| Crystal | Space group | System | Theory | Remark | Result |
|---|---|---|---|---|---|
| SnPtS4 | #12 | 2D slab, 1 layer | DFT (LDA) | - | average electron effective mass 0.51 mₑ |
| VTiO4(100) surface | #65 | 6.5 Å film | DFT-PBE | - | γ_surf 0.15 J/m2 |
| Bi2ScSbS3Te3 | #8 | - | optB88-vdW | - | volume per atom 30.0 Å³/atom |
| Hf2ZrTiO8 | #111 | - | DFT-PBEsol | - | volume per atom 10.6 Å³/atom |
| PtAsCu6 | #225 | Pd_Pt, 1 in 4 | DFT-PBE | - | density of electronic states g(E) within roughly 0.4 eV on either side of the Fermi level 0.342 states/eV per atom |
| InGaSb2 | P3m1 | (11-20) surface, 4.5 Å film | DFT-PBEsol | - | ionization energy 5.07 eV |
| chalcopyrite silver gallium selenide(110) surface | #122 | 6.3 Å film | DFT (r2SCAN) | - | γ_surf 0.36 J/m2 |
| In2SbAsSeTe5 | #6 | - | PBE+D3(BJ) | doubtful | density of electronic states g(E) within roughly 0.4 eV on either side of the Fermi level 0.257 states/eV per atom |
| gamma-titanium aluminide | - | - | EAM (force field) | - | volume per atom 16.7 Å³/atom |
| SnGe2Si5 | #156 | Sb_Ge (next to 1 Ge and 3 Si), 1 in 8 | TPSS | - | density of electronic states g(E) within roughly 0.4 eV on either side of the Fermi level 0.168 states/eV per atom |
| Ni3Sn | P63/mmc | (0001) surface, 4.2 Å film | DFT-PBEsol | - | mean nearest-neighbour (NN) spacing 2.470 Å; height difference between the highest and lowest nuclei in the film 2.574 Å; shortest nearest-neighbor distance 2.414 Å |
| ZnIn2Se4 | I-4 | neutral In vacancy (site 2 of 2), under -1% of biaxial strain in the (001) plane, 35-atom cell, from the pure elements | DFT (r2SCAN) | doubtful: it includes the strain energy of another functional's geometry | formation enthalpy 3.77 eV |